Calculated properties

With LAK on r2SCAN geometries, we obtain for an In atom (neighbours O at 2.05, 2.09, 2.13 and 2.14 Å; nearest metal Ga at 3.24 Å; 2.21 Å from the defect) at an O vacancy (charge +1; the missing O was bonded to 1 In and 2 Ga; nearest metals Ga at 1.9 Å, In at 2.2 Å, Ga at 2.6 Å, Zn at 3.2 Å and Zn at 3.3 Å) in amorphous InGaZnO4 of low density (4.75 g/cm³) (remark: a learned potential made the glass; this form is never the stable one in HSE06) a s-channel spin population in the atom's projector augmented-wave sphere of 0.031 electrons, an atomic p spin population (PAW sphere) of 0.026 electrons and a net spin of d character in the atom's projector augmented-wave sphere of 0.008 electrons.